Sn2HgBi2 [P-1], (100) surface, 8.8 Å film
functional: optB86b-vdW
work function Φ: 4.4 eV

rhombohedral LaGaO3 [R-3c], Hg atom occupying a Ga lattice site (HgGa), 1/6 substitution
functional: SCAN+rVV10
calculated widest band gap in the vicinity of the Fermi level: 2.739 eV
calculated E_LUMO − E_HOMO: 0.000 eV
experiment: undoped LaGaO3 (orthorhombic perovskite, Pnma): band gap = 4.4 eV

Ta2WO6 [P42/mnm]
functional: r2SCAN
DOS near EF (about ±0.4 eV): 0.292 states/eV per atom

hexagonal YH3O3 [P63/m], (10-10) surface, 10.8 Å film
functional: HSE06
E_vac − E_VBM: 6.8 eV

Cs2KMoBr3Cl3 [Fmm2]
functional: LDA+SOC
maximum local spin moment: 2.419 μB
largest orbital moment magnitude on any atom: 0.048 μB

MgZnSiO4 [C2/m], neutral Mg vacancy (site 1 of 2), 28-atom cell
functional: r2SCANh
calculated widest band gap in the vicinity of the Fermi level: 4.267 eV
net spin magnetisation per cell: 2 μB
maximum local spin moment: 0.259 μB

WCr2 [Fd-3m], neutral missing W atom (VW), supercell size: 24 atoms
functional: r2SCAN
DOS near EF (about ±0.4 eV): 0.971 states/eV per atom

Zr5N2 [P-1], neutral O in an interstitial position (O(i)), supercell size: 28 atoms
functional: r2SCAN+D3(BJ)-ATM
DOS near EF (about ±0.4 eV): 0.595 states/eV per atom

ordered Ga0.6Al0.4P0.2Sb0.8(11-20) surface [R3m], 6.4 Å thick film
functional: HISS+SOC
remark: doubtful: this k-mesh is coarse for a metal
electron affinity (EA): 4.7 eV

KAg3ZrSe2S2 [Cmm2]
functional: PBEsol
formation energy: -0.8 eV per atom

Ga3Al3Sb2PAs3 [Cm]
functional: GW (G₀W₀@PBEsol)
calculated smallest direct gap: 1.590 eV

ordered Hg0.5Zn0.5Te [P3m1]
functional: TASK
calculated band gap: 1.0 eV